{"compound": "α-cristobalite SiO2(101) with a surface fluorine density of 4.9 nm⁻²", "system": "etch step (*O)2SiF2 + HF(g) → (*O)SiF3 + *OH (HF breaking the Si-O back bond; once the site has reacted with 1 HF), computational cell spanning 1.63 nm² in the surface plane", "method": "r²SCAN+rVV10", "remark": "charges from the smooth valence density", "total Bader charge of the atoms that came from the gas (at the transition state) [e]": -0.09, "total Bader charge of the atoms that came from the gas (with the products adsorbed) [e]": -0.15}